DFT results

Li5BiO (space group F-43m, no. 216), 8 GPa | DFT-PBEsol | unit cell dimension a 7.265 Å | D_calc 4.498 g/cm3 | nearest-neighbor distance averaged over all atoms 2.031 Å | minimum distance from Li to its nearest neighbors 1.638 Å | longest Li–neighbour distance in the first coordination sphere 3.146 Å | volumetric change -19.63 %
InAuAl2P4 (space group Pmm2, no. 25), uniaxial strain ∥ [010]: -1.6% | DFT-PBEsol | unit cell dimension a 3.897 Å | lattice parameter b 7.490 Å | lattice parameter c 5.889 Å | D_calc 4.730 g/cm3 | nearest-neighbor distance averaged over all atoms 2.380 Å | minimum distance from P to its nearest neighbors 2.345 Å